compound & symmetry & system & functional & remark & result \\
\hline
m-hafnium dioxide & - & titanium incorporated on the hafnium sublattice ($\mathrm{Ti_{Hf}}$), neutral defects, 1 × 10²⁰ cm⁻³, 300 K, RTA & HSE06 (partly with r2SCAN force constants) + T-matrix and Boltzmann transport & the same calculation in r2SCAN missed its lab check; the host's anharmonic force constants fit less well than usual & phonon frequency (below which 50% of the heat is carried) 2.2 THz; phonon mean free path (below which 50% of the heat is carried) 41 nm \\
CuAu-type In$_{0.5}$Ga$_{0.5}$As & - & carbon incorporated on the arsenic sublattice ($\mathrm{C_{As}}$), In and Ga in alternate (001) planes (the real alloy is mostly random), charge -1, atom: In with 1 C at 2.26 Å and 3 As at 2.66 to 2.69 Å, 2.3 Å from the defect & HSE06 ΔSCF on r2SCAN geometries & such values missed their lab check, which had only other elements; one k-point can split like atoms by about 0.3 eV & core-level In 3d binding-energy shift (relative to the perfect crystal) -0.31 eV \\
gas-phase dissociative ionization e⁻ + SbMe → Sb⁺ + CH3 + 2 e⁻ & - & - & B2GP-PLYP-D3(BJ)//ωB97X-D3(BJ) & not checked against measurements; an atom's spin-orbit lowering may be too small & thermochemical threshold energy at 0 K 10.63 eV \\
bare Rh(111) surface & - & intact adsorbed AlMe2Cl, areal coverage of 1.01 per square nanometer & r2SCAN on r2SCAN+rVV10 geometries & partly dissociated, with a bond stretched by over 18%; at best metastable, as a reacted form is lower & work function with the adsorbate 4.87 eV \\
CuAu-ordered GaAlAs2 & P-4m2 & Rh on Ga's site, an ordered alloy & HSE06 & - & distance from the Rh atom to its nearest neighbour, As (charge +2) 2.36 Å; displacement of the Rh atom from the lattice site (charge +2) 0.07 Å; distance from the Rh atom to its nearest neighbour, As (charge +1) 2.39 Å; displacement of the Rh atom from the lattice site (charge +1) 0.05 Å; distance from the Rh atom to its nearest neighbour, As (charge 0) 2.40 Å; displacement of the Rh atom from the lattice site (charge 0) 0.00 Å \\
amorphous Al$_{2}$O$_{3}$ with 7.2 × 10¹⁴ F atoms/cm² & - & RuO4 adsorbed, 1.11 nm² of surface per supercell & transition-state theory on optB88-vdW//r2SCAN+rVV10 & not checked against measurements; one patch of a glass that a learned potential made; the slab has a lower form & Arrhenius activation energy of molecular desorption (250 °C) 0.79 eV; log10 of the rate constant of molecular desorption in s⁻¹ (150 °C) 6.6; log10 of the rate constant of molecular desorption in s⁻¹ (250 °C) 8.5; log10 of the rate constant of molecular desorption in s⁻¹ (350 °C) 9.7; log10 of the rate constant of molecular desorption in s⁻¹ (450 °C) 10.5 \\
near-interfacial V_O defect with one H atom added, a-Al$_{2}$O$_{3}$ on a-InGaZnO$_{4}$ & - & 2.0 Å into the a-Al$_{2}$O$_{3}$ from interface 2 & r2SCAN & one site in one model; a lower structure may be missing; the passivant doesn't stay bonded at the defect; includes a wider rearrangement of the stack; not checked against measurements & binding energy (positive if bound) relative to a free H atom (charge +2 before and after) 1.22 eV \\
ferroelectric o-phase (Pca21) Hf$_{0.5}$Zr$_{0.5}$O$_{2}$ (111) layer between two grounded Ru (0001) contacts & - & 6 cation planes thick, ordered alloy, hcp Ru strained to fit the film, abrupt single-domain model, polarization counted from cubic fluorite, with 1/2 O removed and 1/2 N added for each outermost cation at its top interface, polarized toward the top interface & PBEsol with a finer k-mesh on r2SCAN+rVV10 geometries & the same calculation in HSE06 missed its lab check & electron barrier (interface that the polarization points away from) 1.51 eV; electron barrier (interface that the polarization points toward) 1.40 eV; hole barrier (interface that the polarization points away from) 2.50 eV; hole barrier (interface that the polarization points toward) 2.62 eV \\
a-InGaZnO$_{4}$ obtained at a quenching rate of 3 K ps⁻¹ & - & O atom (bonded to 2 In and 1 Ga; to 3 In and 1 Ga without the defect; 1.79 Å from the defect) at an O vacancy (charge +2; the missing O was bonded to 1 In, 1 Ga and 2 Zn; nearest metals Zn at 2.1 Å, Zn at 2.2 Å, Ga at 2.2 Å, In at 2.3 Å and Ga at 2.9 Å) & LAK on r2SCAN geometries & such values missed their lab check; a learned potential made the glass & quadrupole coupling C_Q of ¹⁷O 4.61 MHz \\
an O vacancy holding two H in amorphous Ga-Zn oxide (Ga:Zn = 1:2) & - & mean over sites & DD-PBE0 + transition-state theory with r2SCAN prefactors & a learned potential made the glass; not checked against measurements & log10 of the lowest-barrier hop's rate per second (charge 0, from two H on metals to one H on metal and a hydroxyl, at 100 °C) -7.2; log10 of the lowest-barrier hop's rate per second (charge 0, from two H on metals to one H on metal and a hydroxyl, at 250 °C) -1.5; log10 of the lowest-barrier hop's rate per second (charge 0, from two H on metals to one H on metal and a hydroxyl, at 400 °C) 1.8 \\
gaseous SnCl3(OtBu)⁻ & - & doublet, anion of: (tert-butoxo)trichlorotin & ωB97X-D3(BJ) & - & zero-point energy 3.503 eV \\
Ni_3/1T-SnS$_{2}$ (monolayer) & - & putative ground state, reactive adsorption included & r2SCAN+rVV10 & this method missed its lab check; an atom lies within the surface; it reacts with the surface, and a lower structure may well be missing & binding energy per atom against isolated adatoms (positive if bound) 0.03 eV; energy per atom relative to the bulk metal 0.44 eV; binding energy per atom against free atoms (positive if bound) 4.40 eV \\
amorphous GaZnO_x (Ga/Zn = 2/1) & - & O atom (neighbours Ga at 1.88 Å (which has 4 O), Ga at 1.91 Å (3 O), Ga at 1.94 Å (5 O); 2.55 Å from the defect) at an O vacancy (charge +1; the missing O was bonded to 2 Ga and 1 Zn; nearest metals Ga at 1.5 Å, Zn at 2.3 Å, Ga at 2.4 Å, Ga at 3.0 Å and Ga at 3.1 Å) & HSE06 on r2SCAN geometries & not checked against measurements; a learned potential made the glass; this form is never the stable one in HSE06 & isotropic ¹⁷O hyperfine coupling -90.0 MHz; principal ¹⁷O hyperfine value (smallest in size) -78.0 MHz; principal ¹⁷O hyperfine value (middle in size) -78.0 MHz; principal ¹⁷O hyperfine value (largest in size) -115 MHz \\
the aqueous conversion of [Cu(C2H3N3)(OH)] (linear, singlet, ligand bound by 1 ring N, protonated at ring N) to [Cu(C2H2N3)(H2O)] (linear, singlet, ligand bound by 1 ring N) & - & balanced by liquid water; ligand, in any protonation state: 1,2,4-triazole & r2SCAN-D4/SMD//B3LYP-D4 with no outer waters & not checked against measurements & standard Gibbs energy change at 25 °C 5.9 kJ/mol \\
gas-phase dissociative electron attachment e⁻ + BMe2 → BMe + CH3⁻ & - & - & r2SCAN-D4//ωB97X-D3(BJ) & not checked against measurements & thermochemical threshold energy at 0 K 3.56 eV \\
substrate-free Hf$_{0.5}$Zr$_{0.5}$O$_{2}$ film with a thickness of 5 cation layers, cut parallel to the (111) plane of the polar Pca21 crystal & - & polar c axis, alternating Hf/Zr planes, 1 × (F⁻ added to the positive face, O → F on the negative face) per 45 Å² surface cell & r2SCAN+rVV10 & not checked against measurements & mean bond length of O bound to 4 cations (at the polarization's positive face) 2.18 Å; mean Bader charge of O bound to 4 cations (at the polarization's positive face) -1.35 e \\
pristine Mo(110) & - & MoO2Cl2 adsorbed on a full inhibitor layer of 1,2,4-triazole (bound by triazole → C2H3N3*; 2.6 per nm²), 1.54 nm² of surface per supercell & transition-state theory on r2SCAN+rVV10 & not checked against measurements; with estimated vibrations & Arrhenius activation energy of molecular desorption (400 °C) 2.70 eV; log10 of the prefactor of molecular desorption in s⁻¹ (400 °C) 18.2; log10 of the rate constant of molecular desorption in s⁻¹ (250 °C) -7.9; log10 of the rate constant of molecular desorption in s⁻¹ (400 °C) -2.1; log10 of the rate constant of molecular desorption in s⁻¹ (550 °C) 1.6 \\
ZrO$_{2}$ (T phase, P42/nmc symmetry) & - & epitaxially strained to the (101) plane of the polar phase at +1% biaxial strain, in its own lowest-energy orientation & LDA & not checked against measurements & shortest edge of the pseudocubic cell 5.038 Å; middle edge of the pseudocubic cell 5.066 Å; longest edge of the pseudocubic cell 5.133 Å \\
Ca3Rh8B6 & Fmmm & r2SCAN structure, axes a < b < c & HSE06 & - & mean Fermi velocity 5.92 ×10⁵ m/s \\
the gas-phase reaction SiMe3(vinyl) → SiHMe3 + C2H2 & - & - & r2SCAN-D4//PBE0-D3(BJ) & not checked against measurements & activation enthalpy at 298 K (one step) 347.0 kJ/mol \\
polar o-HfO$_{2}$ with 6.25% of the cations replaced by Al, placed by filling adjacent cation planes normal to its b axis in turn, and 1.56% of the O sites vacant for compensation & - & fully relaxed Hf$_{30}$Al$_{2}$O$_{63}$ supercell, single-domain, x_1 along the long axis and x_3 along P, with P referenced to fluorite & PBEsol & not checked against measurements & piezoelectric constant e33 -1.59 C/m²; piezoelectric constant e31 -2.09 C/m²; piezoelectric constant e32 -1.50 C/m²; piezoelectric constant e15 -0.30 C/m²; piezoelectric constant e24 0.68 C/m² \\
gas-phase bond cleavage in SiHClBr$_{2}$⁻ yielding SiClBr$_{2}$ + H⁻ & - & - & ωB97M-V//ωB97X-D3(BJ) & not checked against measurements & dissociation energy at 0 K 3.87 eV \\
O vacancy near the interface of SiO$_{2}$ deposited on the polar faces of GaN & - & a-SiO$_{2}$/GaN(0001) Ga-face, interface 1, 2.5 Å into the a-SiO$_{2}$, site bonded to 2 Si, E$_{F}$ = E$_{VBM}$(GaN), O$_{2}$ molecule reference & HISS & one site in one model; a lower state of another sort isn't counted; the defect moves or rebonds away from this site; a charge may be bound only by the small cell; not checked against measurements & formation energy (charge +2) 1.36 eV \\
amorphous TiO$_{2}$ with 4.1 OH/nm² & - & reaction O-H* + MoO2Br2 → O-MoO2Br* + HBr, 1.46 nm² of surface per supercell & HSE06-D3(BJ)//r2SCAN+rVV10 & not checked against measurements; one patch of a glass that a learned potential made & reaction energy (from the separated reactants to the adsorbed products) -1.26 eV; reaction energy (from the separated reactants to the separated products) -0.76 eV; desorption energy of the gaseous product 0.51 eV \\
interstitial C at the Σ11 (113)[1-10] symmetric tilt grain boundary in L12 Al3Sc & - & energetically preferred interstitial position, 1.11 nm² of boundary area per solute atom & r2SCAN & not checked against measurements & segregation energy from an interstitial site in bulk Al3Sc (negative if bound) -0.43 eV \\
hydroxylated α-quartz SiO$_{2}$(0001) (9.7 geminal silanols/nm²) & - & etch step (*O)SiF3 + PF5(g) → *OPF4 + SiF4(g) (PF5 breaking the last Si-O back bond; once the site has reacted with 1 HF), simulation box with 1.44 nm² in-plane area & RPBE//r2SCAN+rVV10 & r2SCAN+rVV10 missed its lab check on barriers; includes a rearrangement after desorption; the saddle covers only part of the step & overall barrier (largest rise from any state to a later one, desorption included) 4.88 eV \\
monoclinic gallia & - & phosphorus incorporated on the oxygen sublattice ($\mathrm{P_{O}}$), 3-fold O site (bonded to 2 tetrahedral Ga), q = +1, off-site P, without phonon–carrier scattering, orientational average & r2SCAN + T-matrix and Boltzmann transport & this method missed its lab check on dopants that give free carriers; the defect's scattering is probably a little low & threshold defect concentration (lowering the lattice thermal conductivity at 300 K by 10%) 3.7e+19 cm⁻³; threshold defect concentration (lowering the lattice thermal conductivity at 300 K by 50%) 7.6e+20 cm⁻³ \\
near-interfacial V_O defect with one Cl atom added, a-HfO$_{2}$ on a-In$_{2}$O$_{3}$ & - & 1.0 Å into the a-HfO$_{2}$ from interface 1 & HSE06 & one site in one model; includes a wider rearrangement of the stack; this method missed its lab check & transition level above valence band of amorphous In2O3 (+3/+1) 0.97 eV \\
B4 zinc(II) oxide & - & platinum incorporated on the zinc sublattice ($\mathrm{Pt_{Zn}}$), charge +1, spin 1/2, about Cs symmetry, nucleus: Zn with 4 O at 1.95 to 2.03 Å, 3.07 Å from the atom with the most spin & r2SCAN on HSE06 geometries & rough, as it's sensitive to the k-mesh; the isotropic part lacks core polarization & isotropic ⁶⁷Zn hyperfine coupling a -5.28 MHz; axial ⁶⁷Zn hyperfine coupling b (A∥ = a + 2b) 0.25 MHz \\
reaction of TaI$_{5}$ with SiH$_{2}$Cl$_{2}$ to form Ta(SiHCl$_{2}$)I$_{4}$ and HI in the gas phase & - & - & PW6B95-D3(BJ)//ωB97X-D3(BJ) & not checked against measurements & reaction enthalpy at 298 K 84.3 kJ/mol \\
bare Cu(111) surface & - & O atom (bonded to C, and to Cu of the surface) of intact adsorbed acetic acid, areal coverage of 1.14 per square nanometer & r2SCAN on r2SCAN+rVV10 geometries & - & Bader charge of O (ground state) -1.22 e; Bader charge of O (with the core hole, counting its charge) -0.75 e; adsorbate's gain of Bader electrons with the core hole (which overstates the charge transfer) 0.59 \\
cyclo[C(CHCH3)CHCHCHCH] adsorbed on Ir(211) & - & - & rev-vdW-DF2 & this method missed its lab check on binding energies & harmonic free energy of adsorption at 10 Pa (200 °C) -2.48 eV; harmonic free energy of adsorption at 10 Pa (300 °C) -2.17 eV; harmonic free energy of adsorption at 10 Pa (400 °C) -1.86 eV \\